Calculated properties

At the DFT-HSE06 level, LaAuZn2Sn (I4mm) shows a density of states within about 0.2 eV of the Fermi level of 0.349 states/eV per atom.
At the DFT (LDA) level, Cs2SiS3 (C2/m) (uniaxially strained by -1.5% along [010]) shows a calculated smallest direct gap of 2.800 eV.
At the DFT-HSE06 level, MgCuO2 (Cmme) (uniaxial ε_[010] = +3%, ε⊥ = 0) shows a density of states within about 0.2 eV of the Fermi level of 0.168 states/eV per atom, an energy relative to the unstrained cell of 8.100 meV/atom and a uniaxial stress, positive in tension of 8.508 GPa.
According to DFT-HSE06, Al3Bi2SbO6 (C2/m) has an energy of formation of -1.90 eV per atom.
According to DFT-PBEsol, ScInTe2 (P63/mmc) has a density of states within about 0.2 eV of the Fermi level of 0.191 states/eV per atom, a shear modulus (Hill average) of 24.08 GPa, a Young's modulus (Hill average) of 59.44 GPa, an elastic constant C11 of 60.96 GPa, an elastic constant C12 of 20.81 GPa and an elastic constant C13 of 24.62 GPa.
According to optB88-vdW, Pb2SeTe (R-3m) (+1.5% biaxial strain parallel to (0001)) has a volume of 34.3 Å³ per atom.
At the PET-OMAD-S+D3(BJ) (machine-learned potential) level, IBr3 (P-1) shows a volume of 31.0 Å³ per atom.
According to DFT-HSE06, HfCu (Cmme) has a volume of 17.1 Å³ per atom.
At the DFT-HSE06 level, Al4GaP3Se3 (Pmm2) shows a highest zone-centre vibration of the computed cell of 461.9 cm⁻¹ and an energy of mixing from Ga5P3Se3 and Al5P3Se3 in the Pmm2 structure of -9.087 meV/atom.
According to PET-OMat-S (machine-learned potential), GaAl2N3 (P3m1) has a mean lattice thermal conductivity at 300 K of 122.8 W/(m K), a lattice thermal conductivity across the c axis at 300 K of 144.8 W/(m K), a lattice thermal conductivity along the c axis at 300 K of 78.64 W/(m K) and a mean lattice thermal conductivity at 300 K with a single isotope of each element of 129.3 W/(m K).
At the DFT-PBEsol level, TaNi6Al (P4/mmm) shows a density of states within about 0.2 eV of the Fermi level of 0.172 states/eV per atom, a shear modulus (Hill average) of 117.2 GPa, a Young's modulus (Hill average) of 299.2 GPa, an elastic constant C11 of 337.9 GPa, an elastic constant C12 of 166.2 GPa and an elastic constant C13 of 170.2 GPa.
According to DFT-r2SCAN, Nb3Co2Mg3 (P-62m) has an energy of formation of 0.14 eV per atom.
At the DD-r²SCANH level, Cd4Cl3FAt4 (I-42m) shows a calculated band gap of 1.65 eV.
According to DFT-PBEsol, InB4NP4 (R3m) has a mean electron mass of 0.37 electron masses.
According to SevenNet-l3i5 (machine-learned potential), Mg2GaBiO6 (R3) (-4.5% biaxial strain parallel to (10-10)) has a volume of 10.9 Å³ per atom.
According to DFT (LDA), CoAg7 (Fmmm) has a net moment of 0.00 μB per atom.